DFT results

1. TaNb3O8F4 in Pmm2: DFT (PBEsol) (remark: doubtful) me* 0.62 m_0
2. Al3GaInP5 in R3m: DFT (r2SCAN) me* 0.36 m_0
3. BrINbSe2 in P-1, two-dimensional (2D) nanosheet, number of layers: 2: DFT-LDA (remark: doubtful: the result may have an error that comes from the set-up or the analysis) me* 0.85 m_0
4. Hf2S7Se3Zr3 in Cm, two-dimensional (2D) nanosheet, number of layers: 2: r²SCAN+D3(BJ) (remark: doubtful) me* 0.50 m_0
5. CaPSY in R3m: HISS (remark: doubtful) me* 0.32 m_0
6. CaHfO8V2 in I-4m2: mBEEF me* 1.01 m_0
7. AgBa2HfLiS5 in P-1: optB88-vdW me* 0.50 m_0
8. Al3As2GaSb2 in Cm: hybrid DFT (HSE06) me* 0.13 m_0
9. In2Al3P4Sb in Cm: r²SCAN+SOC me* 0.34 m_0
10. OSSe6Si4 in Cm: DFT (r2SCAN) me* 0.96 m_0
11. CsRbBr2F2 in Cmcm: DFT (PBEsol) me* 1.13 m_0
12. beta-PbO in Pbcm: vdW-DF-C09 me* 0.38 m_0